First-principles data

SiO<sub>2</sub>(101) (α-cristobalite, single SiOH: 4.9 nm⁻²), C atom (in C6H18ClSb2Si2; bonded to 3 H and Si; one of 6 alike) of the adsorbed product of the step O-SbCl2* + Sb(SiMe3)3 → O-SbCl(Sb(SiMe3)2)* + SiMe3Cl (earlier: SbCl3 binds at O-H and loses Cl as HCl), adsorption density 0.61 nm⁻² by r2SCAN on r2SCAN+rVV10 geometries (remark: the product may have lower forms; less sure, as electrons probably drifted into a level that the hole pulls down) → Bader charge of C (with the core hole, counting its charge) -1.41 e, adsorbate's gain of Bader electrons with the core hole (which overstates the charge transfer) 0.09
Al(CH<sub>3</sub>)<sub>2</sub>Cl adsorbed on the (100) facet of NiAl with Al as the terminating layer by detailed balance with unit sticking on r2SCAN+rVV10//rev-vdW-DF2 (remark: the same calculation in rev-vdW-DF2 missed its lab check on binding energies) → log10 of the desorption rate constant in s⁻¹ (200 °C) -4.6, log10 of the desorption rate constant in s⁻¹ (300 °C) -0.7, log10 of the desorption rate constant in s⁻¹ (400 °C) 2.0
wurtzite AlN (P63mc), Ca on Al's site next to Sc on Al's site, charge +1, spin 1, about Cs symmetry, nucleus: Al with 4 N at 1.85 to 1.91 Å, 1.91 Å from the atom with the most spin, mean of 2 alike by HSE06 → quadrupole coupling eQVzz/h of ²⁷Al 6.52 MHz, field-gradient asymmetry η 0.68, net spin on the atom (in its Voronoi cell) -0.005 electrons, net s spin on the atom (in its PAW sphere) -0.003 electrons, net p spin on the atom (in its PAW sphere) -0.006 electrons, net d spin on the atom (in its PAW sphere) 0.003 electrons
adsorbate-free W (110) facet, O atom (bonded to 2 H, and to W of the surface) of intact adsorbed H2O, adsorption density 0.88 nm⁻² by PBEsol ΔSCF on r2SCAN+rVV10 geometries (remark: its lab check passed, but had no case like this) → core-level O 1s binding energy (from the Fermi level, calibrated to one measured line) 533.67 eV
H loss from adsorbed H<sub>2</sub>O to give OH* and H* on Mo(321) after preadsorption of 2.4 C5H5 per nm², A = 1.67 nm² by harmonic transition-state theory on r2SCAN+rVV10//rev-vdW-DF2 (remark: the same calculation in rev-vdW-DF2 missed its lab check on clean surfaces' barriers; the layer has a lower arrangement that the search missed) → log10 of the forward rate constant in s⁻¹ (200 °C) 10.2, log10 of the forward rate constant in s⁻¹ (300 °C) 10.7, log10 of the forward rate constant in s⁻¹ (400 °C) 11.1
sinoite (Si<sub>2</sub>N<sub>2</sub>O), substitutional vanadium impurity at the silicon site, spin magnetic moments of 1 and 2 μB in charge states 0 and -1, respectively by DD-r2SCAN (remark: such values missed their lab check) → emission width at 0 K (electron capture at charge 0) 0.64 eV, emission width at 0 K (hole capture at charge -1) 0.63 eV
amorphous In-Zn-O with In:Zn = 5:1, O atom (bonded to 4 In at 2.15 to 2.24 Å), undefected host, quenched structure no. 4 by LAK on r2SCAN geometries (remark: such values missed their lab check; a learned potential made the glass) → quadrupole coupling C_Q of ¹⁷O 1.25 MHz
GaSb (#216), recoiling Sb atom, [0.32 -0.48 1] recoil in a 144-atom cell at 0 K, 4-fold Ga coordination, launched 26° from the vector to a bonded neighbour, initial line of flight passing 1.2 Å from the Ga atom 2.4 Å ahead by r2SCAN molecular dynamics (remark: not checked against measurements; from the kinematics of one head-on collision with a free atom) → minimum Xe ion energy to give the threshold recoil (for any lasting damage) 11.4 eV, minimum electron energy to give the threshold recoil (for any lasting damage) 442 keV